formula	space group	case	functional	remark	result
Pt3Al	P4/mbm	Zn substituting for Pt (site 1 of 3), 8.33% Zn	r2SCAN	-	DOS within ~0.4 eV of E_F 0.353 states/eV per atom
Ge3Si3N8	R3	neutral N vacancy (next to 3 Ge), 28-atom cell, from the pure elements	PBEsol	doubtful	formation energy E_f 2.67 eV